Simulation summary

Calculations on a neutral missing La atom (site 1 of 2) in lanthanum platinum silicide La3Pt2Si4 (No. 12) (27-atom cell, from the pure elements) with r²SCAN yield a defect formation enthalpy ΔHf of 4.65 eV.

With HSE, we obtain for a neutral missing Al atom (3-fold site) in gadolinium aluminum carbide GdAl3C3 (No. 194) (42-atom cell, from the pure elements) (remark: doubtful: it includes the strain energy of another functional's geometry) a defect formation enthalpy ΔHf of 6.58 eV.

With r2SCAN+rVV10, we obtain for the neutral Sn self-interstitial in Sn2Pt2S3Se5 (No. 156) (48-atom cell, from the pure elements) a defect formation enthalpy ΔHf of 0.87 eV.

Calculations on a neutral La-on-Ni antisite defect in intermetallic LaIr3Ni2 (No. 191) (36-atom cell, from the pure elements) with GGA-PBEsol yield a defect formation enthalpy ΔHf of 1.85 eV.

With r2SCAN+SOC, we obtain for a neutral Au-on-Pt antisite defect in intermetallic Sc3Pt2Au (No. 123) (24-atom cell, from the pure elements) a defect formation enthalpy ΔHf of 0.77 eV.

Calculations on a neutral missing Co atom (site 2 of 2) in intermetallic MoRu4Co3 (No. 35) (32-atom cell, from the pure elements) with GGA-PBEsol yield a defect formation enthalpy ΔHf of 2.60 eV.

Calculations on a neutral missing Se atom in a sheet of SnZnSeTe (36-atom cell, from the pure elements) with SOGGA (remark: doubtful: it includes the strain energy of another functional's geometry) yield a defect formation enthalpy ΔHf of 2.83 eV.

Calculations on a neutral missing C atom in Ti4SiC2Sb (No. 187) (32-atom cell, from the pure elements) with GGA-PBEsol yield a defect formation enthalpy ΔHf of 2.84 eV.